Crystal, Space group, Case, Theory, Remark, Result
α-Ge, -, "substitutional Cu atom, net spin moment: 2 μB for charge -1, 1 μB for charge -2", r2SCAN, the spin is unsure; depends on the cell's size; such values missed their lab check, "reorganisation energy λ for q = -1, starting at the q = -2 equilibrium geometry 0.03 eV; Huang–Rhys factor on the q = -1 potential energy surface, starting from the q = -2 structure 2.8; ħΩ (charge -1, -1/-2 configuration coordinate) 10 meV; reorganisation energy λ for q = -2, starting at the q = -1 equilibrium geometry 0.03 eV; Huang–Rhys factor on the q = -2 potential energy surface, starting from the q = -1 structure 2.7; ħΩ (charge -2, -1/-2 configuration coordinate) 11 meV"
clean CoSi2(111) with the surface stacking sequence Si/Co/Si, -, "C atom (in C2H5Zn; bonded to 2 H, C and Zn) of reacted ZnEt2 (split into C2H5Zn (on Co and Si) and C2H5 (on Si)), coverage 0.91 × 10¹⁴ cm⁻²", RPBE ΔSCF on r2SCAN+rVV10 geometries, not checked against measurements; other products may be lower, "core-level C 1s binding-energy shift (relative to C bonded to 2 H, C and Zn in gaseous ZnEt2, after adding the adsorbate-free surface's work function) -1.70 eV"
the reaction SiClOCH(CH3)2* → SiOCH(CH3)2* + Cl* on Si-terminated C49-TiSi2(021) (axes a < c < b), -, -, harmonic transition-state theory on RPBE//rev-vdW-DF2, "the surface itself rearranges; the barrier may be too low, as DFT didn't follow the whole path", "lg(k_fwd/s⁻¹) at 200 °C 7.5; lg(k_fwd/s⁻¹) at 300 °C 8.3; lg(k_fwd/s⁻¹) at 400 °C 9.0; log10 kb (s⁻¹ per site, unit coverages) at 300 °C 3.9"
α-AlF3 (01-12) surface with one additional AlF3 unit on it, -, "reaction Al* + 3 F* + 2 HNMe2(g) → AlF(NMe2)2(g) + 2 HF(g) at the added Al atom (originally bonded to 5 F), surface unit cell of 1.92 nm²", RPBE//r2SCAN+rVV10, r2SCAN+rVV10 missed its lab check on which materials etch, net reaction energy per atom removed 3.92 eV
YF3(010), -, "reaction Y* + F* + SiCl4(g) → YCl* + SiFCl3(g) at a top Y atom (originally bonded to 8 F), 1.66 nm² cell", RPBE//r2SCAN+rVV10, not checked against measurements, ΔE_rxn for the ligand-uptake step -0.16 eV
bare Rh(111) slab, -, "surface Rh atom (bonded to 9 Rh, and to C of the adsorbate; 0.1 Å above the adsorbate-free surface's top heavy atom; one of 2 alike) beside reacted thiophene (rearranged), coverage 1.01 × 10¹⁴ cm⁻²", PBEsol ΔSCF on r2SCAN+rVV10 geometries, "its lab check passed, but had no case like this; other products may be lower", "Rh 3d5/2 binding energy (referenced to the Fermi level, calibrated to one measured line) 307.02 eV; Rh 3d5/2 relative binding energy (substrate line set to zero) -0.19 eV"
decomposition of surface-bound CH2C(OH)CHCO to surface-bound CH2C(O)CHCO and hydrogen adatom on Ru(0001), -, -, harmonic transition-state theory on r2SCAN+rVV10//rev-vdW-DF2, the same calculation in rev-vdW-DF2 missed its lab check on barriers, "lg(k_fwd/s⁻¹) at 200 °C 9.1; lg(k_fwd/s⁻¹) at 300 °C 9.7; lg(k_fwd/s⁻¹) at 400 °C 10.2; log10 kb (s⁻¹ per site, unit coverages) at 300 °C 3.6; log10 of the reactive sticking probability at 300 °C 0.0"
gaseous AsF2Br, -, name: bromodifluoroarsine, ωB97M-V without VV10//ωB97X-D3(BJ), -, net dipole moment 2.23 D
"Pca2_1 Hf0.5Zr0.5O2:(La,Y) with 3.12% La and 3.12% Y on the cation sublattice and 1.56% charge-compensating V_O on the O sublattice", -, "fully relaxed, single Hf15Zr15LaYO63 SQS", r2SCAN+rVV10, -, mean atomic charge of La from Bader analysis 2.12 e; mean atomic charge of Hf from Bader analysis 2.73 e; mean atomic charge of Zr from Bader analysis 2.69 e; mean atomic charge of Y from Bader analysis 2.25 e; mean atomic charge of O from Bader analysis -1.36 e
4H-SiC, P63mc, "P on C's site next to interstitial C, 4H polytype, charge +1, on the C site with 4 Si at 1.89 Å, atom: Si with 3 C at 1.85 to 1.87 Å and 1 P at 2.28 Å, 2.3 Å from the defect", HSE06 ΔSCF on r2SCAN geometries, such values missed their lab check; the frozen core may make Si's shifts 10 to 20% too large, Si 2p core-level shift relative to the same site in the perfect crystal 0.63 eV; Si 2p core-level binding energy shift relative to the average over Si sites in the perfect crystal 0.62 eV
amorphous SiO2 film between (111)-oriented platinum electrodes, -, mean line of the regular O atoms 3 to 5.5 Å from the metal in the amorphous SiO2 in a stack, r2SCAN ΔSCF, "one small model of the interface; the stack has a lower, rebuilt form; the oxide's binding energies are probably too high", "O 1s binding energy relative to the Fermi level, calibrated to one measured line 532.08 eV"
gas-phase DEA reaction WOI + e⁻ → WI + O⁻, -, -, PBE0-D3(BJ)//ωB97X-D3(BJ), not checked against measurements, 0 K thermochemical threshold energy 5.90 eV
H adatom layer on the (111) face of platinum, -, 1.29 nm² surface supercell, RPBE//rev-vdW-DF2, -, "average formation energy per adsorbate with respect to H2 gas, 14.8 adsorbates/nm² -0.21 eV; average formation energy per adsorbate with respect to H2 gas, 17.1 adsorbates/nm² -0.15 eV; average formation energy per adsorbate with respect to H2 gas, 21.8 adsorbates/nm² -0.08 eV; average formation energy per adsorbate with respect to H2 gas, 23.3 adsorbates/nm² -0.04 eV"
chlorine-terminated silicon (100) in the 2×1 reconstruction (one Cl at each end of every dimer), -, "one impact of a neutral 25 eV Ar atom, incident along the normal, aimed at a point 0.1 Å from the highest Si atom, on a line that passes 0.75 Å from Cl 1.9 Å above the top and 0.10 Å from Si at the top, slab at 0 K, depths below the host's highest atom, negative above it", r2SCAN molecular dynamics, "one trajectory, not a mean", projectile kinetic energy Ek at time 1.2 fs 25.01 eV; projectile kinetic energy Ek at time 7.1 fs 24.94 eV; projectile kinetic energy Ek at time 13 fs 23.92 eV; projectile kinetic energy Ek at time 19.3 fs 18.08 eV; projectile kinetic energy Ek at time 23.8 fs 10.75 eV; projectile kinetic energy Ek at time 29.6 fs 6.18 eV
adsorbate-free W(100), -, "one impact of a neutral 8 eV He atom, incident along the normal, on a line that passes 0.77 Å from W at the top and 1.23 Å from W 1.5 Å below the top, slab at 0 K, at the moment of the greatest force on the projectile", r2SCAN, "not checked against measurements; one trajectory, not a mean", potential energy with respect to the substrate at rest and the projectile at infinite separation 6.01 eV
CH3 adsorbed on Mo(110) precovered with 2.7 CH2CHCH2 per nm², -, 1.12 nm² cell, rev-vdW-DF2, -, "net charge of the adsorbed species by Bader analysis -0.54 e; work function change upon adsorption, ΔΦ -0.14 eV; top harmonic vibrational frequency of the adsorbed species 2815 1/cm"
bare Cu(111), -, "Si2Cl6 adsorbed, 0.88 nm² cell, gas at 10 Pa", transition-state theory on rev-vdW-DF2//r2SCAN+rVV10, "this method missed its lab check on desorption; a lower, reacted state exists", "lg θeq for molecular adsorption at 250 °C, with no reactions considered -9.2"
gas-phase dissociative ionization e⁻ + Zn(tBu) → Zn⁺ + tBu + 2 e⁻, -, -, PBE0-D3(BJ)//ωB97X-D3(BJ), not checked against measurements, 0 K thermochemical threshold energy 9.53 eV
amorphous Al2O3 with 7.2 OH per nm², -, "reaction [C2H3O2]* + Mo(PhEt)2 → [C2H3O2]Mo(PhEt)* + PhEt (Mo(PhEt)2 = bis(ethylbenzene)molybdenum) at a full inhibitor layer of acetic acid (bound by AcOH + OH* → C2H3O2* + H2O; 5.4 per nm²), 1.11 nm² cell", optB88-vdW//r2SCAN+rVV10, not checked against measurements; one patch of a glass that a learned potential made; the reference layer relaxed to a lower form; the slab has a lower form, ΔEr for non-interacting reactants going to non-interacting products 0.79 eV
an isolated pair of neutral H and Ba atoms, -, "lowest electronic state found, relative to the separate atoms", scalar-relativistic ωB97M-V, not checked against measurements, interaction energy at a separation of 0.6 Å 92.66 eV; interaction energy at a separation of 0.7 Å 58.43 eV; interaction energy at a separation of 0.8 Å 37.31 eV; interaction energy at a separation of 0.9 Å 24.10 eV; interaction energy at a separation of 1 Å 15.70 eV; interaction energy at a separation of 1.1 Å 10.23 eV
TiAl, "P4/mmm, #123", "S interstitial migration, slowest diffusion direction, parallel to the (001) plane", r2SCAN + harmonic transition-state theory, "not checked against measurements; run without spin, though r2SCAN would give the crystal moments; most of the impurity would be trapped at vacancies, so a measured diffusivity would be lower", log₁₀[D(100 °C)/(m² s⁻¹)] -32.5; log₁₀[D(400 °C)/(m² s⁻¹)] -20.4; log₁₀[D(800 °C)/(m² s⁻¹)] -14.9; activation energy for diffusion from the Arrhenius slope at 400 °C 2.00 eV; log10 of the diffusion pre-exponential factor D0 (m²/s) at 400 °C -5.4
InGaZnO4 (amorphous), -, "O atom (bonded to 1 Ga and 2 Zn; 2.71 Å from the defect) at interstitial H (charge -1; as H on metal; nearest metals Zn at 1.7 Å, In at 1.9 Å, Zn at 2.7 Å, In at 2.9 Å and Ga at 3.3 Å)", r2SCAN, "not checked against measurements; a learned potential made the glass; usually not the lowest form at this charge; includes a lasting rearrangement of the glass; without the cell's charged background, about 0.2 eV higher per unit of positive charge; with the core hole its sign may differ", "initial-state oxygen 1s core-electron binding energy minus its mean value in the film without defects 0.15 eV; initial-state contribution to the O 1s binding energy shift, referenced to the same atom with no defect present -0.23 eV"
gas-phase DEA reaction SnFI + e⁻ → SnI + F⁻, -, -, PBE0-D3(BJ)//ωB97X-D3(BJ), not checked against measurements, 0 K thermochemical threshold energy 1.61 eV
YAG (Y3Al5O12), -, Mg interstitial defect, DD-RSH-CAM, a lower state may be missing; a further charge may be stable; this method missed its lab check, q_max (stable charge states) 2 e; lowest thermodynamically stable charge state 0.00 e
wurtzite Al0.67Sc0.33N with Ge on 6.25% of the cation sites and compensating vacancies on 2.08% of the cation sites, -, "stress-free, one quasi-random Al28Sc16Ge3N48 cell", r2SCAN+rVV10, -, mean in-plane Born effective charge of N (plane normal to c) -2.75 e; mean c-axis Born effective charge of N -2.91 e
"amorphous SiO2 with 4.1 OH per nm², carrying the product of O-H* + RuCp2 → O-Ru(C5H5)* + CpH", -, "reaction Ru(C5H5)* + H2 → RuH(C5H5)* + H* (with that H on an atom that held the fragment), lateral cell area 1.45 nm², under 10 Pa of gas", transition-state theory on optB88-vdW//r2SCAN+rVV10, not checked against measurements; one patch of a glass that a learned potential made; the precursor's own reaction is doubtful; the slab has a lower form, log10 of the rate constant from the adsorbed state in s⁻¹ at 250 °C 4.5
CuAu-type In0.5Ga0.5As, -, "H interstitial defect paired with an As vacancy defect, ordered alloy, lowest-energy configuration for each charge state", DD-r2SCAN, not checked against measurements, "trap level Et − Ev (2+/0) 0.27 eV; pressure dependence of the (+2/0) level above EV, d(ET − EV)/dP -56 meV/GPa; pressure dependence of the (+2/0) level depth below EC, d(EC − ET)/dP 156 meV/GPa"
AbC AcB-stacked antiparallel bilayer PtS2, -, "site letters run upward through the stack, cations lowercase and anions uppercase", LDA, not checked against measurements, valence band edge referenced to the upper vacuum level -5.796 eV; conduction band edge with respect to the vacuum level above the slab -4.880 eV
zinc-blende GaAs, "F-43m, #216", Ni interstitial defect, HSE06, -, dNN(Ni–As) at q = +1 2.36 Å
*Ti(CH3)2 → *Ti(CH2)(CH3) + *H on Al3Ti(110) (Al-terminated), -, -, r2SCAN+rVV10//rev-vdW-DF2, "the same calculation in rev-vdW-DF2 missed its lab check; the barrier may be too low, as DFT didn't follow the whole path", "intrinsic activation energy of the surface step, from the adsorbed reactant 0.85 eV"
perovskite superlattice with SrTiO3 and LaAlO3 layered parallel to the (001) plane, -, "3 and 1 cation planes in turn, stress-free, space group P4bm, pseudocubic axes a ≤ b, single domain at 0 K and fixed strain", PBEsol, the same calculation in r2SCAN+rVV10 missed its lab check; omits the quantum motion that keeps real SrTiO3 non-polar, "cross-plane relative permittivity εr between applied fields of ±1 MV/cm 41.5; polarization induced by 1 MV/cm (normal to the layers, in the stiffer sense) 3.47 μC/cm²; energy density stored at 1 MV/cm (normal to the layers, in the stiffer sense) 1.71 J/cm³; polarization induced by 1 MV/cm (normal to the layers, in the softer sense) 3.69 μC/cm²; energy density stored at 1 MV/cm (normal to the layers, in the softer sense) 1.86 J/cm³"
gas-phase ion-pair formation e⁻ + As(iPr)Cl2 → As(iPr)Cl⁺ + Cl⁻ + e⁻, -, -, PBE0-D3(BJ)//ωB97X-D3(BJ), not checked against measurements, 0 K thermochemical threshold energy 7.69 eV